DFT results

At the r2SCAN, harmonic level, Al4O12Si3 (I-42d) shows a r2SCAN frequency of the lowest optical mode at Γ (negative values denote imaginary frequencies) of 193 cm^-1, a max. phonon frequency at q = 0 (r2SCAN, without NAC) of 1015 cm^-1, a softest cell-doubling zone-boundary phonon in r2SCAN (imaginary frequencies given as negative) of 114 cm^-1, a max. imag. phonon freq. (r2SCAN, listed as negative, 0 if none) of 0 cm^-1, a maximum phonon frequency (r2SCAN) of 1074 cm^-1 and an average phonon frequency ⟨ω⟩ calculated with r2SCAN of 535 cm^-1.
According to r2SCAN+rVV10, harmonic, TmAgTe2 (P3m1) (element: Te) has a r2SCAN frequency of the lowest optical mode at Γ (negative values denote imaginary frequencies) of 54 cm^-1, a max. phonon frequency at q = 0 (r2SCAN, without NAC) of 163 cm^-1, a softest cell-doubling zone-boundary phonon in r2SCAN (imaginary frequencies given as negative) of 14 cm^-1, a max. imag. phonon freq. (r2SCAN, listed as negative, 0 if none) of 0 cm^-1, a maximum phonon frequency (r2SCAN) of 175 cm^-1 and an average phonon frequency ⟨ω⟩ calculated with r2SCAN of 94 cm^-1.
According to r2SCAN+rVV10, harmonic, CuInMg2Te4 (I-42m) (element: Cu) has a r2SCAN frequency of the lowest optical mode at Γ (negative values denote imaginary frequencies) of 51 cm^-1, a max. phonon frequency at q = 0 (r2SCAN, without NAC) of 271 cm^-1, a softest cell-doubling zone-boundary phonon in r2SCAN (imaginary frequencies given as negative) of 34 cm^-1, a max. imag. phonon freq. (r2SCAN, listed as negative, 0 if none) of 0 cm^-1, a maximum phonon frequency (r2SCAN) of 294 cm^-1 and an average phonon frequency ⟨ω⟩ calculated with r2SCAN of 139 cm^-1.
According to r2SCAN, harmonic, MgAl2SiAs4 (I-42m) has a r2SCAN frequency of the lowest optical mode at Γ (negative values denote imaginary frequencies) of 94 cm^-1, a max. phonon frequency at q = 0 (r2SCAN, without NAC) of 396 cm^-1, a softest cell-doubling zone-boundary phonon in r2SCAN (imaginary frequencies given as negative) of 73 cm^-1, a max. imag. phonon freq. (r2SCAN, listed as negative, 0 if none) of 0 cm^-1, a maximum phonon frequency (r2SCAN) of 415 cm^-1 and an average phonon frequency ⟨ω⟩ calculated with r2SCAN of 235 cm^-1.
At the r2SCAN+rVV10, harmonic level, As4NiSe8Tl2 (P-1) shows a r2SCAN frequency of the lowest optical mode at Γ (negative values denote imaginary frequencies) of 27 cm^-1, a max. phonon frequency at q = 0 (r2SCAN, without NAC) of 292 cm^-1, a softest cell-doubling zone-boundary phonon in r2SCAN (imaginary frequencies given as negative) of 5 cm^-1, a max. imag. phonon freq. (r2SCAN, listed as negative, 0 if none) of 0 cm^-1, a maximum phonon frequency (r2SCAN) of 295 cm^-1 and an average phonon frequency ⟨ω⟩ calculated with r2SCAN of 131 cm^-1.
At the r2SCAN+rVV10, harmonic level, Al2MgSc (P4/mmm) shows a r2SCAN frequency of the lowest optical mode at Γ (negative values denote imaginary frequencies) of 208 cm^-1, a max. phonon frequency at q = 0 (r2SCAN, without NAC) of 319 cm^-1, a softest cell-doubling zone-boundary phonon in r2SCAN (imaginary frequencies given as negative) of 100 cm^-1, a max. imag. phonon freq. (r2SCAN, listed as negative, 0 if none) of 0 cm^-1, a maximum phonon frequency (r2SCAN) of 340 cm^-1 and an average phonon frequency ⟨ω⟩ calculated with r2SCAN of 231 cm^-1.
According to r2SCAN, harmonic, Be3MgO4 (Pmn21) has a r2SCAN frequency of the lowest optical mode at Γ (negative values denote imaginary frequencies) of 227 cm^-1, a max. phonon frequency at q = 0 (r2SCAN, without NAC) of 879 cm^-1, a r2SCAN frequency of the softest primitive-cell-doubling mode (negative when imaginary) of 127 cm^-1, a max. imag. phonon freq. (r2SCAN, listed as negative, 0 if none) of 0 cm^-1, a maximum phonon frequency (r2SCAN) of 1032 cm^-1 and an average phonon frequency ⟨ω⟩ calculated with r2SCAN of 557 cm^-1.
At the r2SCAN+rVV10, harmonic level, B4Mg3O (R-3m) shows a r2SCAN frequency of the lowest optical mode at Γ (negative values denote imaginary frequencies) of 82 cm^-1, a max. phonon frequency at q = 0 (r2SCAN, without NAC) of 721 cm^-1, a softest cell-doubling zone-boundary phonon in r2SCAN (imaginary frequencies given as negative) of 44 cm^-1, a max. imag. phonon freq. (r2SCAN, listed as negative, 0 if none) of 0 cm^-1, a maximum phonon frequency (r2SCAN) of 838 cm^-1 and an average phonon frequency ⟨ω⟩ calculated with r2SCAN of 464 cm^-1.
At the r2SCAN+rVV10, harmonic level, AuCs8In5Tl6 (R-3c) (element: Au) shows a r2SCAN frequency of the lowest optical mode at Γ (negative values denote imaginary frequencies) of 18 cm^-1, a max. phonon frequency at q = 0 (r2SCAN, without NAC) of 141 cm^-1, a max. imag. phonon freq. (r2SCAN, listed as negative, 0 if none) of 0 cm^-1, a maximum phonon frequency (r2SCAN) of 141 cm^-1, an average phonon frequency ⟨ω⟩ calculated with r2SCAN of 59 cm^-1 and a band-edge frequency ratio f_upper/f_lower of the first phononic bandgap calculated with r2SCAN (1 if no gap exists) of 1.12.
At the r2SCAN, harmonic level, Mn5N5Ni (P4/mmm) shows a r2SCAN frequency of the lowest optical mode at Γ (negative values denote imaginary frequencies) of 101 cm^-1, a max. phonon frequency at q = 0 (r2SCAN, without NAC) of 625 cm^-1, a softest cell-doubling zone-boundary phonon in r2SCAN (imaginary frequencies given as negative) of 50 cm^-1, a max. imag. phonon freq. (r2SCAN, listed as negative, 0 if none) of 0 cm^-1, a maximum phonon frequency (r2SCAN) of 628 cm^-1 and an average phonon frequency ⟨ω⟩ calculated with r2SCAN of 319 cm^-1.
According to r2SCAN, harmonic, Ir2OTi3Zn (Fd-3m) (element: Zn) has a r2SCAN frequency of the lowest optical mode at Γ (negative values denote imaginary frequencies) of 81 cm^-1, a max. phonon frequency at q = 0 (r2SCAN, without NAC) of 408 cm^-1, a softest cell-doubling zone-boundary phonon in r2SCAN (imaginary frequencies given as negative) of 61 cm^-1, a max. imag. phonon freq. (r2SCAN, listed as negative, 0 if none) of 0 cm^-1, a maximum phonon frequency (r2SCAN) of 408 cm^-1 and an average phonon frequency ⟨ω⟩ calculated with r2SCAN of 215 cm^-1.
According to r2SCAN, harmonic, NiMn2N3 (Immm) has a r2SCAN frequency of the lowest optical mode at Γ (negative values denote imaginary frequencies) of 183 cm^-1, a max. phonon frequency at q = 0 (r2SCAN, without NAC) of 524 cm^-1, a softest cell-doubling zone-boundary phonon in r2SCAN (imaginary frequencies given as negative) of 150 cm^-1, a max. imag. phonon freq. (r2SCAN, listed as negative, 0 if none) of 0 cm^-1, a maximum phonon frequency (r2SCAN) of 547 cm^-1 and an average phonon frequency ⟨ω⟩ calculated with r2SCAN of 331 cm^-1.
At the r2SCAN, harmonic level, GaNO2Zn2 (P63mc) shows a r2SCAN frequency of the lowest optical mode at Γ (negative values denote imaginary frequencies) of 50 cm^-1, a max. phonon frequency at q = 0 (r2SCAN, without NAC) of 627 cm^-1, a softest cell-doubling zone-boundary phonon in r2SCAN (imaginary frequencies given as negative) of 30 cm^-1, a max. imag. phonon freq. (r2SCAN, listed as negative, 0 if none) of 0 cm^-1, a maximum phonon frequency (r2SCAN) of 711 cm^-1 and an average phonon frequency ⟨ω⟩ calculated with r2SCAN of 352 cm^-1.
According to r2SCAN, harmonic, MoSi4Ti (F222) has a r2SCAN frequency of the lowest optical mode at Γ (negative values denote imaginary frequencies) of 198 cm^-1, a max. phonon frequency at q = 0 (r2SCAN, without NAC) of 454 cm^-1, a softest cell-doubling zone-boundary phonon in r2SCAN (imaginary frequencies given as negative) of 130 cm^-1, a max. imag. phonon freq. (r2SCAN, listed as negative, 0 if none) of 0 cm^-1, a maximum phonon frequency (r2SCAN) of 454 cm^-1 and an average phonon frequency ⟨ω⟩ calculated with r2SCAN of 290 cm^-1.
According to r2SCAN+rVV10, harmonic, ordered CdTe0.5Se0.5 (I-42d) (element: Te) has a r2SCAN frequency of the lowest optical mode at Γ (negative values denote imaginary frequencies) of 36 cm^-1, a max. phonon frequency at q = 0 (r2SCAN, without NAC) of 184 cm^-1, a softest cell-doubling zone-boundary phonon in r2SCAN (imaginary frequencies given as negative) of 29 cm^-1, a max. imag. phonon freq. (r2SCAN, listed as negative, 0 if none) of 0 cm^-1, a maximum phonon frequency (r2SCAN) of 197 cm^-1 and an average phonon frequency ⟨ω⟩ calculated with r2SCAN of 112 cm^-1.
According to r2SCAN, harmonic, Be2C2Ti (P-3m1) (at: M) has a r2SCAN frequency of the lowest optical mode at Γ (negative values denote imaginary frequencies) of 297 cm^-1, a max. phonon frequency at q = 0 (r2SCAN, without NAC) of 759 cm^-1, a softest cell-doubling zone-boundary phonon in r2SCAN (imaginary frequencies given as negative) of 179 cm^-1, a max. imag. phonon freq. (r2SCAN, listed as negative, 0 if none) of 0 cm^-1, a maximum phonon frequency (r2SCAN) of 811 cm^-1 and an average phonon frequency ⟨ω⟩ calculated with r2SCAN of 544 cm^-1.
At the r2SCAN, harmonic level, O4Ti3 (Pnma) shows a r2SCAN frequency of the lowest optical mode at Γ (negative values denote imaginary frequencies) of 136 cm^-1, a max. phonon frequency at q = 0 (r2SCAN, without NAC) of 676 cm^-1, a softest cell-doubling zone-boundary phonon in r2SCAN (imaginary frequencies given as negative) of 84 cm^-1, a max. imag. phonon freq. (r2SCAN, listed as negative, 0 if none) of 0 cm^-1, a maximum phonon frequency (r2SCAN) of 676 cm^-1 and an average phonon frequency ⟨ω⟩ calculated with r2SCAN of 416 cm^-1.
At the r2SCAN, harmonic level, Ni3Be2Zn (P4/mmm) shows a r2SCAN frequency of the lowest optical mode at Γ (negative values denote imaginary frequencies) of 139 cm^-1, a max. phonon frequency at q = 0 (r2SCAN, without NAC) of 527 cm^-1, a softest cell-doubling zone-boundary phonon in r2SCAN (imaginary frequencies given as negative) of 76 cm^-1, a max. imag. phonon freq. (r2SCAN, listed as negative, 0 if none) of 0 cm^-1, a maximum phonon frequency (r2SCAN) of 527 cm^-1 and an average phonon frequency ⟨ω⟩ calculated with r2SCAN of 296 cm^-1.
According to r2SCAN+rVV10, harmonic, As3LiSi3 (C2/m) (element: Li) has a r2SCAN frequency of the lowest optical mode at Γ (negative values denote imaginary frequencies) of 49 cm^-1, a max. phonon frequency at q = 0 (r2SCAN, without NAC) of 539 cm^-1, a softest cell-doubling zone-boundary phonon in r2SCAN (imaginary frequencies given as negative) of 17 cm^-1, a max. imag. phonon freq. (r2SCAN, listed as negative, 0 if none) of 0 cm^-1, a maximum phonon frequency (r2SCAN) of 539 cm^-1 and an average phonon frequency ⟨ω⟩ calculated with r2SCAN of 254 cm^-1.
At the r2SCAN, harmonic level, TaV4C5 (I4/m) shows a r2SCAN frequency of the lowest optical mode at Γ (negative values denote imaginary frequencies) of 187 cm^-1, a max. phonon frequency at q = 0 (r2SCAN, without NAC) of 736 cm^-1, a softest cell-doubling zone-boundary phonon in r2SCAN (imaginary frequencies given as negative) of -76 cm^-1, a max. imag. phonon freq. (r2SCAN, listed as negative, 0 if none) of -76 cm^-1 and a maximum phonon frequency (r2SCAN) of 838 cm^-1.
According to r2SCAN, harmonic, Pd3Se4U (Pm-3n) has a r2SCAN frequency of the lowest optical mode at Γ (negative values denote imaginary frequencies) of -17 cm^-1, a max. phonon frequency at q = 0 (r2SCAN, without NAC) of 244 cm^-1, a softest cell-doubling zone-boundary phonon in r2SCAN (imaginary frequencies given as negative) of 30 cm^-1, a max. imag. phonon freq. (r2SCAN, listed as negative, 0 if none) of -17 cm^-1 and a maximum phonon frequency (r2SCAN) of 244 cm^-1.
According to r2SCAN, harmonic, Ba2Hf2Si3O12 (P213) has a r2SCAN frequency of the lowest optical mode at Γ (negative values denote imaginary frequencies) of -48 cm^-1, a max. phonon frequency at q = 0 (r2SCAN, without NAC) of 1113 cm^-1, a softest cell-doubling zone-boundary phonon in r2SCAN (imaginary frequencies given as negative) of -61 cm^-1, a max. imag. phonon freq. (r2SCAN, listed as negative, 0 if none) of -61 cm^-1 and a maximum phonon frequency (r2SCAN) of 1116 cm^-1.
According to r2SCAN, harmonic, Ni2Os4Sc3 (I41/amd) has a r2SCAN frequency of the lowest optical mode at Γ (negative values denote imaginary frequencies) of 70 cm^-1, a max. phonon frequency at q = 0 (r2SCAN, without NAC) of 294 cm^-1, a softest cell-doubling zone-boundary phonon in r2SCAN (imaginary frequencies given as negative) of 37 cm^-1, a max. imag. phonon freq. (r2SCAN, listed as negative, 0 if none) of 0 cm^-1, a maximum phonon frequency (r2SCAN) of 295 cm^-1 and an average phonon frequency ⟨ω⟩ calculated with r2SCAN of 166 cm^-1.
According to r2SCAN, harmonic, Al2O7Sn2 (Fd-3m) has a r2SCAN frequency of the lowest optical mode at Γ (negative values denote imaginary frequencies) of 11 cm^-1, a max. phonon frequency at q = 0 (r2SCAN, without NAC) of 778 cm^-1, a softest cell-doubling zone-boundary phonon in r2SCAN (imaginary frequencies given as negative) of -164 cm^-1, a max. imag. phonon freq. (r2SCAN, listed as negative, 0 if none) of -164 cm^-1 and a maximum phonon frequency (r2SCAN) of 815 cm^-1.